Calculated properties

| formula | space group | case | theory | result |
|---|---|---|---|---|
| rhombohedral CaCu4As2 | R-3m | shear strain of +1.2% between the [11-20] and [1-100] directions | GGA-PBEsol | electronic density of states near the Fermi level (within about 0.2 eV) 0.215 states/eV per atom; energy difference ΔE with respect to the unstrained lattice 0.358 meV atom⁻¹; σ_shear 0.609 GPa |
| tetragonal LaRhGa4Si2 | P4/mmm | - | r2SCAN+SOC | cell volume per atom 18.3 Å3/atom |
| orthorhombic TiRuNi3Co3 | Amm2 | - | r²SCAN | electronic density of states near the Fermi level (within about 0.2 eV) 0.871 states/eV per atom; spin polarization near the Fermi level -53.79 %; highest spin magnetic moment among all atomic sites 2.032 Bohr magnetons |
| Co2PtFe8 | C2/m | - | GGA-PBEsol | ΔE_f -0.02 eV per atom |
| cubic LiNi2 | Fd-3m | - | SevenNet-0 (machine-learned potential) | lowest q = 0 optical phonon frequency ν_opt (minus sign if imaginary) 106.0 cm⁻¹ |
| rhombohedral PbCdSSe | R-3m | - | GGA-PBEsol | hole eff. mass (directional harmonic avg.) 0.401 mₑ |
| tetragonal TaTcIrGa | P42/mmc | - | PET-OMAD-S (machine-learned potential) | incompressibility 248 GPa |
| orthorhombic ZnSnAsP | I212121 | - | M06-SX | computed E_gap 1.31 eV |
| cubic HfGa12 | Fm-3m | - | HSE | computed E_gap 0.00 eV |
| monoclinic Cu2B2SSe3 | Pc | - | MACE-MPA-0+D3(BJ) (machine-learned potential) | incompressibility 102 GPa |
| monoclinic TiSi3O8 | P2/m | - | r²SCAN | calculated density 4.265 g/cm³; mean nearest-neighbour (NN) spacing 1.796 Å; lattice parameter a 4.285 Å; b lattice parameter 2.732 Å; lattice parameter c 8.651 Å; conventional unit-cell parameter β 90.11 ° |
| orthorhombic La2Cu2AlGa5 | Amm2 | +2.4% strain along [001], no Poisson relaxation | HISS+SOC | electronic density of states near the Fermi level (within about 0.2 eV) 0.276 states/eV per atom |
| orthorhombic CdPb4SeTe4 | Imm2 | - | LDA | ΔE_f -0.36 eV per atom |
| monoclinic MnMoSe3Te | Pm | - | SOGGA | computed E_gap 0.00 eV |
| Br3F | Cmc21 | - | r2SCAN+D3(BJ) | electron effective mass 0.65 mₑ |
| trigonal AlSiO3 | P-31m | ε_biax = +0.5% in the (0001) plane | r2SCAN-L | computed lowest direct band-gap energy E_dir 5.926 eV |